Calculated properties

tetragonal NbTl₂SCl₅ (I4mm) by r²SCAN+rVV10 -> hole mass (in the ab plane) 0.73 m_e, hole mass (along c) 2.1 m_e
tetragonal Ga₃NiCa (I4mm) by r2SCAN -> field gradient Vzz (Ca) 1.69 ×10²¹ V/m², field gradient's asymmetry (Ca) 0.00, quadrupole coupling size (Ca) 1.67 MHz, highest NQR line (Ca) 0.357 MHz